First-principles data

hexagonal Bi$_{5}$HfLa$_{3}$ (#193), r2SCAN-optimized geometry by PBEsol + Boltzmann transport with a constant relaxation time (remark: the same calculation in r2SCAN missed its lab check on Hall coefficients for a constant mean free path; without dispersion, so weakly bound layers or chains may lie too far apart; so anisotropic that a polycrystal's value can lie far from the mean) → ordinary weak-field Hall coefficient at 295 K (negative if electron-like) (field along a) 11.9 ×10⁻¹⁰ m³/C, ordinary weak-field Hall coefficient at 295 K (negative if electron-like) (field along c) -20.9 ×10⁻¹⁰ m³/C, ordinary weak-field Hall coefficient at 295 K (negative if electron-like) (averaged over directions) 0.953 ×10⁻¹⁰ m³/C